{"compound": "tetragonal PbSnSe2", "space_group": "P4/nmm", "system": "(100) facet, t_film = 8.5 Å", "method": "mBEEF", "CBM depth below vacuum [eV]": 3.74}